Li3NbSe4 in P-43m
functional: r2SCAN+rVV10
density: 3.02 g/cm³
energy above competing phases: 74 meV/atom
cohesive energy: 3.92 eV/atom

PtTeSe in C2/m
functional: r2SCAN+rVV10
density: 9.74 g/cm³
energy above competing phases: 11 meV/atom
cohesive energy: 4.20 eV/atom
states at Fermi level: 0.29 per eV per atom

LaLuAl<sub>2</sub>O<sub>6</sub> in R3
functional: r2SCAN
density: 7.32 g/cm³
energy above competing phases: 58 meV/atom
cohesive energy: 6.81 eV/atom

Na3CaTaO5 in P-1
functional: r2SCAN
density: 4.93 g/cm³
energy above competing phases: 13 meV/atom
cohesive energy: 5.41 eV/atom

BeInF3 in Pnma
functional: r2SCAN+rVV10
density: 4.14 g/cm³
cohesive energy: 4.67 eV/atom

Ni2RhPt2 in P4mm
functional: r2SCAN
density: 15.31 g/cm³
energy above competing phases: 20 meV/atom
cohesive energy: 5.31 eV/atom
states at Fermi level: 1.15 per eV per atom

MgCuGe in P4/nmm
functional: r2SCAN
density: 5.45 g/cm³
energy above competing phases: 7 meV/atom
cohesive energy: 3.35 eV/atom
states at Fermi level: 0.28 per eV per atom

Tl<sub>2</sub>Cu<sub>2</sub>SiO<sub>4</sub> in C2/c
functional: r2SCAN+rVV10
density: 6.80 g/cm³
energy above competing phases: 66 meV/atom
cohesive energy: 4.65 eV/atom